According to LAK on r²SCAN geometries, an O atom (bonded to 4 Zn; 3.18 Å from the defect) at interstitial H (charge -1; as a hydroxyl; nearest metals In at 2.4 Å, Zn at 2.5 Å, Zn at 2.6 Å, Zn at 2.8 Å and Zn at 2.9 Å) in amorphous In-Zn oxide (In:Zn = 1:3) (remark: such values missed their lab check; a learned potential made the glass; it may ionize in a larger cell; metals trap two of the electrons, and in HSE06 such forms are almost never as stable as charge +1; includes a lasting rearrangement of the glass) has a nuclear quadrupole coupling constant C_Q of ¹⁷O of -2.05 MHz.
According to r²SCAN, an O atom (bonded to 1 In, 1 Ga and 1 Zn; 2.77 Å from the defect) at an O vacancy holding one H (charge +1; as H on metal; the missing O was bonded to 2 Ga and 1 Zn; nearest metals Ga at 1.7 Å, Zn at 1.8 Å, Ga at 2.1 Å, Zn at 3.6 Å and In at 3.6 Å) in amorphous phase of InGaZnO₄ (3 K/ps quench) (remark: not checked against measurements; a learned potential made the glass; includes a lasting rearrangement of the glass; without the cell's charged background, about 0.2 eV higher per unit of positive charge; with the core hole its sign may differ) has a ΔEB(O 1s, initial state) with respect to the pristine-film O average of -0.24 eV and a defect-induced initial-state shift in the O 1s binding energy of the same atom of -0.01 eV.
At the r²SCAN+rVV10 level, the reaction [C5H4N]* + Mo(cht)(CO)3 → [C5H4N]Mo(cht)(CO)2* + CO (Mo(cht)(CO)3 = tricarbonyl(cycloheptatriene)molybdenum) at a full inhibitor layer of pyridine (bound by pyridine → C5H4N* + ½ H2; 4.6 per nm²) on clean (110) facet of Mo (1.54 nm² surface unit cell) (remark: not checked against measurements; a higher saddle may lie on the way; from a constrained structure, not a true saddle) shows an ETS relative to the separated reactants of 3.64 eV and an ETS − EIS, with the adsorbed state as initial state (IS) of 4.28 eV.
At the DD-r²SCAN level, a Te atom occupying an O lattice site (Te_O) in α-quartz silica (spin-polarized, total moment 2 μB at charge state +2 and 1 μB at charge state +1, not the lowest-energy structure but a metastable one at charge state +2) shows a (2+/+) level relative to the valence band maximum of 3.45 eV and a (2+/+) level's depth below the conduction band minimum of 7.13 eV.
According to r²SCAN+rVV10, a gain peak (mostly the umbrella of CH3 bonded to O) in the infrared difference spectrum (after less before, reacting groups only, field normal to the surface, 20 cm-1 line width) of the step O-H* + Hf(OMe)4 → O-Hf(OMe)3* + MeOH on hydroxyl-terminated monoclinic HfO₂(1̄11) with 2.3 terminal and 2.3 bridged OH per nm² (1.3 nm² supercell) (remark: such values missed their lab check in r2SCAN+rVV10; the product may have lower forms) has a vibrational frequency in the harmonic approximation of 1476 cm⁻¹.
According to r²SCAN, the Hf-C pair (Hf_Si–C_Si) in beta-silicon nitride (C1 geometry, q = -2) has a defect bond length d_C-N (shortest) of 1.309 angstrom and a net μ_spin of 0 Bohr magnetons.
At the PBE0-D3(BJ)//ωB97X-D3(BJ) level, the gas-phase ion-pair dissociation e⁻ + GaH₂I → GaHI⁺ + H⁻ + e⁻ (remark: not checked against measurements) shows a thermochemical reaction threshold ΔE(0 K) of 9.74 eV.
According to r²SCAN, Ni₆Si₂B [P6̄2m, no. 189] (r²SCAN geometry) has a ballistic conductance per unit area across the (0001) plane of 0.861 ×10¹⁵ S/m², a ballistic conductance per unit area across the (101̄0) plane of 0.528 ×10¹⁵ S/m², a ballistic conductance per unit area across the (112̄0) plane of 0.545 ×10¹⁵ S/m² and a ballistic conductance per unit area across the (101̄1) plane of 0.792 ×10¹⁵ S/m².
At the r²SCAN+rVV10//rev-vdW-DF2 level, the tungsten (110) surface with adsorbed CH₃C (1.14 nm² surface supercell) (remark: the surface itself rearranges; a forced packing, past saturation) shows a mean reaction energy per adsorbate for forming the adlayer from CH₄(g) and H₂(g), at 14.1 nm⁻² of 2.83 eV.
According to r²SCAN+rVV10, an O atom (bonded to 2 Al and Ni of the surface) of reacted N2O (split into N2 (on Ni) and O (on Al and Ni)) on clean (110)-oriented NiAl surface (at a coverage of 1.08/nm²) (remark: other products may be lower) has a distance from adsorbate O to the bonded surface Al atom of 1.80 angstrom, a distance from adsorbate O to the bonded surface Ni atom of 1.98 angstrom and a z − z(top heavy atom of the adsorbate-free surface) of 1.0 angstrom.
At the B2GP-PLYP-D3(BJ)//ωB97X-D3(BJ) level, the gas-phase ion-pair formation e⁻ + InHMeCl → InHMe⁺ + Cl⁻ + e⁻ (remark: not checked against measurements) shows a thermochemical reaction threshold ΔE(0 K) of 6.92 eV.
At the LAK + Boltzmann transport with a constant mean free path level, YAg2In [Fm-3m] (r2SCAN structure) (remark: not checked against measurements) shows a three-axis-averaged transverse orbital Δρ/ρ(0) at Bℓ = 100 T nm (ℓ the mean free path) of 1.9 %, a three-axis-averaged transverse orbital Δρ/ρ(0) at Bℓ = 1000 T nm (ℓ the mean free path) of 56 %, an orbital LMR at B × MFP = 100 T nm (mean of three axes) of 1.2 % and an orbital LMR at B × MFP = 1000 T nm (mean of three axes) of 17 %.